Computed values

LDA (VWN) gives Sc<sub>3</sub>WRu<sub>4</sub> (P4/mmm) a D(E) averaged from about 0.2 eV below to about 0.2 eV above E<sub>F</sub> of 0.462 states/eV per atom. DFT-LDA predicts that La<sub>2</sub>Ir<sub>3</sub>Ga (R-3m) has a D(E) averaged from about 0.2 eV below to about 0.2 eV above E<sub>F</sub> of 0.496 states/eV per atom. DFT (PBEsol) predicts that YNiAs (P6<sub>3</sub>/mmc) has a D(E) averaged from about 0.2 eV below to about 0.2 eV above E<sub>F</sub> of 0.438 states/eV per atom. DFT-LDA predicts that Ti3Pt (Pm-3n) (+4.5% shear strain between [001] and [110]) has a D(E) averaged from about 0.2 eV below to about 0.2 eV above E<sub>F</sub> of 1.250 states/eV per atom. SOGGA gives Al4Sb3As (R-3m) a D(E) averaged from about 0.2 eV below to about 0.2 eV above E<sub>F</sub> of 0.401 states/eV per atom. DFT-LDA gives orthorhombic Ti$_{2}$WNbSi$_{4}$ (Pmm2) a D(E) averaged from about 0.2 eV below to about 0.2 eV above E<sub>F</sub> of 0.546 states/eV per atom. DFT (PBEsol) gives Ga<sub>3</sub>Al<sub>2</sub>N<sub>2</sub>As<sub>3</sub> (R3m) (in the unit cell of Ga<sub>3</sub>Al<sub>2</sub>N<sub>2</sub>P<sub>3</sub>) a D(E) averaged from about 0.2 eV below to about 0.2 eV above E<sub>F</sub> of 0.099 states/eV per atom. DFT (r2SCAN) gives Ni<sub>2</sub>CuSi (I4/mmm) a D(E) averaged from about 0.2 eV below to about 0.2 eV above E<sub>F</sub> of 0.503 states/eV per atom, a mean Fermi velocity ⟨v<sub>F</sub>⟩ of 5.291 10⁵ m/s, a direction-averaged Drude plasma frequency of 6.711 eV, an ab-plane unscreened plasma frequency of 5.783 eV, an ω<sub>p</sub> ∥ c of 8.260 eV and a direction-averaged ρλ of 7.732 10⁻¹⁶ Ω m². DFT (r2SCAN) gives Ir<sub>2</sub>Ni (P-3m1) (uniaxial strain ε = -1% along [11-20]) a D(E) averaged from about 0.2 eV below to about 0.2 eV above E<sub>F</sub> of 1.086 states/eV per atom, a mean Fermi velocity ⟨v<sub>F</sub>⟩ of 4.458 10⁵ m/s, a spin polarisation near the Fermi level of -23.37 %, a maximum site-projected spin moment of 0.559 μB, a strain energy per atom of 2.079 meV atom⁻¹ and a tension-positive uniaxial stress of -5.219 GPa. TASK predicts that CuGeSbTe (R3m) (+1.2% shear strain between [0001] and [11-20]) has a D(E) averaged from about 0.2 eV below to about 0.2 eV above E<sub>F</sub> of 0.132 states/eV per atom. DFT (PBEsol) predicts that Ti2W (I4/mmm) (+1.5% biaxial strain in the (001) plane) has a D(E) averaged from about 0.2 eV below to about 0.2 eV above E<sub>F</sub> of 1.761 states/eV per atom, a mean Fermi velocity ⟨v<sub>F</sub>⟩ of 2.595 10⁵ m/s, a strain energy per atom of 4.552 meV atom⁻¹ and a mean in-plane normal stress in the tension-positive convention of 2.792 GPa. DFT-LDA predicts that V<sub>4</sub>CrFe (P4/mmm) has a D(E) averaged from about 0.2 eV below to about 0.2 eV above E<sub>F</sub> of 0.650 states/eV per atom. DFT (PBEsol) predicts that Ag<sub>2</sub>Ru<sub>5</sub> (I4/mmm) has a D(E) averaged from about 0.2 eV below to about 0.2 eV above E<sub>F</sub> of 1.029 states/eV per atom. HSEsol+SOC gives MgZrPdAl (F-43m) (on the lattice of MgZrPdZn) a D(E) averaged from about 0.2 eV below to about 0.2 eV above E<sub>F</sub> of 0.363 states/eV per atom and a mean Fermi velocity ⟨v<sub>F</sub>⟩ of 6.260 10⁵ m/s. vdW-DF2 predicts that CaCu<sub>2</sub>Zn<sub>2</sub> (I4/mmm) has a D(E) averaged from about 0.2 eV below to about 0.2 eV above E<sub>F</sub> of 0.448 states/eV per atom. DFT (r2SCAN) predicts that Pt<sub>5</sub>Au (P4/mmm) (biaxial ε<sub>∥</sub> = +2.4%, (001) plane) has a D(E) averaged from about 0.2 eV below to about 0.2 eV above E<sub>F</sub> of 1.348 states/eV per atom and a mean in-plane normal stress in the tension-positive convention of 2.727 GPa. DFT (PBEsol) predicts that Co<sub>2</sub>NbSi<sub>2</sub> (I4/mmm) (in the unit cell of Co<sub>2</sub>HfSi<sub>2</sub>) has a D(E) averaged from about 0.2 eV below to about 0.2 eV above E<sub>F</sub> of 0.663 states/eV per atom. TPSS predicts that ordered Sn<sub>0.25</sub>Ge<sub>0.75</sub> (P-4m2) (biaxial ε<sub>∥</sub> = +1%, (001) plane) has a D(E) averaged from about 0.2 eV below to about 0.2 eV above E<sub>F</sub> of 0.069 states/eV per atom, a strain energy per atom of 1.564 meV atom⁻¹ and a mean in-plane normal stress in the tension-positive convention of 0.895 GPa. DFT-LDA gives NaAu<sub>2</sub>Cl<sub>3</sub> (I4/mmm) (in the unit cell of NaAg<sub>2</sub>Cl<sub>3</sub>) a D(E) averaged from about 0.2 eV below to about 0.2 eV above E<sub>F</sub> of 0.213 states/eV per atom. MS1 gives 1T-PtSe2 (P-3m1) (+1.5% uniaxial strain along [11-20], other dimensions held) a D(E) averaged from about 0.2 eV below to about 0.2 eV above E<sub>F</sub> of 0.121 states/eV per atom. rSCAN predicts that Ru<sub>2</sub>CuNi (Pmm2) (in the unit cell of Ru<sub>2</sub>PtNi) has a D(E) averaged from about 0.2 eV below to about 0.2 eV above E<sub>F</sub> of 0.990 states/eV per atom and a mean Fermi velocity ⟨v<sub>F</sub>⟩ of 3.311 10⁵ m/s. optB88-vdW predicts that LuO<sub>3</sub> (Cmcm) (biaxial ε<sub>∥</sub> = +1%, (001) plane) has a D(E) averaged from about 0.2 eV below to about 0.2 eV above E<sub>F</sub> of 1.082 states/eV per atom. BEEF-vdW predicts that ScHfSnN (P-6m2) has a D(E) averaged from about 0.2 eV below to about 0.2 eV above E<sub>F</sub> of 0.362 states/eV per atom. DFT (PBEsol) predicts that Ta2Fe2Ir3Rh (Fmmm) has a D(E) averaged from about 0.2 eV below to about 0.2 eV above E<sub>F</sub> of 0.750 states/eV per atom, a spin polarisation near the Fermi level of -30.59 %, a VRH shear modulus G of 169.5 GPa, a VRH-averaged elastic modulus E of 424.6 GPa, a maximum site-projected spin moment of 1.354 μB and a Poisson's ratio (Voigt–Reuss–Hill average) of 0.253. vdW-DF3-opt1 gives ZrPt<sub>2</sub>S<sub>2</sub>Te<sub>4</sub> (P3m1) (pressurized to 1.5 GPa) a D(E) averaged from about 0.2 eV below to about 0.2 eV above E<sub>F</sub> of 0.385 states/eV per atom. DFT-LDA gives WTiPd<sub>4</sub> (P4/mmm) a D(E) averaged from about 0.2 eV below to about 0.2 eV above E<sub>F</sub> of 0.829 states/eV per atom. optB88-vdW predicts that Mg<sub>4</sub>Rh<sub>3</sub>Ir (R-3m) has a D(E) averaged from about 0.2 eV below to about 0.2 eV above E<sub>F</sub> of 0.711 states/eV per atom. mBEEF predicts that La<sub>2</sub>Ge<sub>2</sub>Se (R-3m) (pressurized to 6 GPa) has a D(E) averaged from about 0.2 eV below to about 0.2 eV above E<sub>F</sub> of 0.335 states/eV per atom. DFT (PBEsol) gives Cu<sub>6</sub>ZnAl (P-6m2) a D(E) averaged from about 0.2 eV below to about 0.2 eV above E<sub>F</sub> of 0.318 states/eV per atom, a VRH shear modulus G of 57.80 GPa, a VRH-averaged elastic modulus E of 154.1 GPa, an elastic constant C<sub>11</sub> of 233.3 GPa, an elastic constant C<sub>12</sub> of 135.4 GPa and an elastic constant C<sub>13</sub> of 91.25 GPa. DFT (r2SCAN) predicts that Hf<sub>2</sub>ZnN (P6<sub>3</sub>/mmc) has a D(E) averaged from about 0.2 eV below to about 0.2 eV above E<sub>F</sub> of 0.362 states/eV per atom. hybrid DFT (HSE06) gives Mg3Y (Pm-3m) a D(E) averaged from about 0.2 eV below to about 0.2 eV above E<sub>F</sub> of 0.677 states/eV per atom and a mean Fermi velocity ⟨v<sub>F</sub>⟩ of 5.866 10⁵ m/s. AM05 gives PtZnAgSb (F-43m) a D(E) averaged from about 0.2 eV below to about 0.2 eV above E<sub>F</sub> of 0.537 states/eV per atom and a mean Fermi velocity ⟨v<sub>F</sub>⟩ of 5.596 10⁵ m/s.